Calculated properties

tetragonal GaP [P4_2/mnm] | DFT (PBEsol) | theoretical largest Eg near the Fermi energy 1.045 eV | theoretical occupied-unoccupied gap 1.045 eV; vs lab value: GaP (phase not stated): band gap = 2.25 eV (298 K, from conductivity slope or optical absorption edge, not stated which)
rhombohedral AgNi3CoNb [R3m] | HSE06 hybrid DFT | theoretical bandgap energy 0.00 eV
Zr2V3Pt [P63/mmc] | MACE-MPA-0 (machine-learned potential) | lowest ω_opt(Γ) (< 0 if imaginary) 61.37 cm-1
Zr6PtGe2 [P31m], neutral Zr vacancy (4-fold site), 27-atom cell, from the pure elements | rev-vdW-DF2 (remark: doubtful: it includes the strain energy of another functional's geometry) | defect formation energy 2.46 eV